First-principles data

Compound  Case  Theory  Kinetic energy of the Si(NH2) along the normal (at 56.99 fs) [eV]  Kinetic energy of the Si(NH2) along the normal (at 70.96 fs) [eV]  Kinetic energy of the Si(NH2) along the normal (at 85.3 fs) [eV]  Kinetic energy of the Si(NH2) along the normal (at 98.78 fs) [eV]
β-Si3N4(0001) with 6.0 NH2 and 6.0 NH per nm²  recoil ejection of Si(NH2) from the surface, kick along the outward normal to the group Si(NH2) as a whole, which has 3 Si-N bonds to the surface and whose Si lies 2.27 Å below the highest atom, 1.50 nm² cell at 0 K, one trajectory after a recoil of 22.62 eV  r2SCAN molecular dynamics  3.39  2.92  2.79  2.77